DFT results

## bare Ru(0001), surface Ru atom (bonded to 9 Ru, and to C of the adsorbate; level with the adsorbate-free surface's top heavy atom; one of 3 alike) beside the adsorbed product of the step Pt(MeCp)Me3 → C9H15Pt* + H* (Pt(MeCp)Me3 dissociates at a C-H bond of the ring's methyl), coverage 0.99 per nm²
r²SCAN on r²SCAN+rVV10 geometries results
remark: the product may have lower forms
Ru Bader charge (ground state): 0.09 e
Bader atomic charge q(Ru) in the core-hole final state, hole charge counted: -0.21 e